Formula, Space group, Functional, Result, experimental value
Ir3Si4, Pnma, DFT (r2SCAN), density 11.27 g/cm³; cohesive energy 6.43 eV/atom; states at Fermi level 0.11 per eV per atom, "density = 11.36 g/cm³ (Rh3Si4 type, powder, X-ray density)"
Mg3ZrO5, Pc, DFT (r2SCAN), density 4.24 g/cm³; energy above competing phases 41 meV/atom; cohesive energy 5.97 eV/atom, -
Ge3MoN3, P-1, DFT (r2SCAN), density 6.13 g/cm³; energy above competing phases 59 meV/atom; cohesive energy 4.72 eV/atom; states at Fermi level 0.08 per eV per atom, -
ScSiBi4, C2/m, r2SCAN+rVV10, density 8.34 g/cm³; energy above competing phases 65 meV/atom; cohesive energy 3.43 eV/atom; states at Fermi level 0.28 per eV per atom, -
MgMoF8, P-3, r2SCAN+rVV10, density 3.27 g/cm³; energy above competing phases 49 meV/atom; cohesive energy 4.50 eV/atom, -
Th2Tc3Co, C2/m, DFT (r2SCAN), density 12.05 g/cm³; energy above competing phases 13 meV/atom; cohesive energy 6.01 eV/atom; states at Fermi level 0.64 per eV per atom, -
Ni4Pd5Au3, P4/mmm, DFT (r2SCAN), density 13.27 g/cm³; energy above competing phases 34 meV/atom; cohesive energy 4.14 eV/atom; states at Fermi level 0.56 per eV per atom, -
CrMo5Te8, P1, r2SCAN+rVV10, density 7.17 g/cm³; energy above competing phases 56 meV/atom; cohesive energy 4.10 eV/atom; states at Fermi level 0.26 per eV per atom, -
ArSe2, P2, r2SCAN+rVV10, density 3.59 g/cm³; energy above competing phases 11 meV/atom; cohesive energy 1.83 eV/atom, -
Ga3ZrO6, P21/c, DFT (r2SCAN), density 5.76 g/cm³; energy above competing phases 35 meV/atom; cohesive energy 5.61 eV/atom, -
SrMo5O8, P21/c, DFT (r2SCAN), density 7.08 g/cm³; energy above competing phases -56 meV/atom; cohesive energy 5.93 eV/atom, -
FeCr3Te6, P-31c, DFT (r2SCAN), density 6.46 g/cm³; energy above competing phases 17 meV/atom; cohesive energy 3.23 eV/atom; states at Fermi level 0.33 per eV per atom, -
ScAgC, I4/mmm, DFT (r2SCAN), density 5.44 g/cm³; energy above competing phases 296 meV/atom; cohesive energy 4.94 eV/atom; states at Fermi level 0.17 per eV per atom, -
LaScC2, P21/m, r2SCAN+rVV10, density 4.39 g/cm³; energy above competing phases 131 meV/atom; cohesive energy 6.30 eV/atom; states at Fermi level 0.28 per eV per atom, -
Ca2Si, P4/n, r2SCAN+rVV10, density 2.02 g/cm³; energy above competing phases 50 meV/atom; cohesive energy 3.59 eV/atom, "Ca2Si (PbCl2 type, Pnma): density = 2.17 g/cm³"
ScIn4N5, P3m1, DFT (r2SCAN), density 6.24 g/cm³; energy above competing phases 48 meV/atom; cohesive energy 4.22 eV/atom; states at Fermi level 0.02 per eV per atom, -